Simulation summary

r²SCAN+rVV10 predicts that a tetragonal BaTiO3(001) thin film (space group P4mm) with aluminum (001) top and bottom electrodes shorted together (17 cation planes thick, ending in BaO, fcc Al strained to fit the film, started as one domain, polarity named as it started, planes counted from the interface that the polarization points away from) (remark: not checked against measurements; the film split into two opposed domains, so its polarization and field are only means; an electrode reconstructed) has an average cation Bader charge in cation layer 13 of 1.56 e, an average cation Bader charge in cation layer 14 of 2.25 e, an average cation Bader charge in cation layer 15 of 1.56 e, an average cation Bader charge in cation layer 16 of 2.22 e and an average cation Bader charge in cation layer 17 of 1.48 e.